{"formula": "Ti4Nb3", "sg": "P2_1/m, No. 11", "case": "neutral point defect V_Ti (site 1 of 4), 28-atom simulation cell, Nb-rich chemical potentials", "xc": "DFT-PBEsol", "ΔEf [eV]": 1.92}
{"formula": "Fr2GeP2", "sg": "Ibam, No. 72", "case": "neutral point defect Ge_P, supercell size: 30 atoms", "xc": "DFT-PBEsol", "total spin magnetic moment of the cell [Bohr magnetons]": 1, "largest local spin magnetic moment μ_spin [Bohr magnetons]": 0.254}